Calculated properties

formula; symmetry; method; G-modulus [GPa]; modulus of elasticity [GPa]
CsSc6NiIr5Al2Te2; P-4m2; r²SCAN; 41; 101
triclinic As₆S₅; P1, #1; r2SCAN+rVV10; 6; 17
hexagonal La₃Ge₅; P6̄2m, #189; r²SCAN; 46; 113
triclinic Si₄B₄O₇N₄H₂; P1̄, #2; r²SCAN; 29; 71
monoclinic PbNb₈O₂₁; P2/c, #13; r²SCAN; 60; 155
Nb2Pd2Be15; R-3m; r2SCAN+rVV10; 117; 281
tetragonal ZrCuGe; I4/mmm, #139; r²SCAN; 86; 214
tetragonal TaVNiPt₅; P4/mmm, #123; r²SCAN; 111; 290
hexagonal BeZn₁₅; P6̄m2, #187; r2SCAN+rVV10; 52; 131
rhombohedral Li₂HfWO₆; R3, #146; r2SCAN+U; 89; 217
Bi3Sb2I2F13; Cc; r2SCAN+D4; 17; 42
orthorhombic Ba₂Ca₂Cu₂Ga₂O₆SeS; Pmma, #51; r²SCAN; 52; 132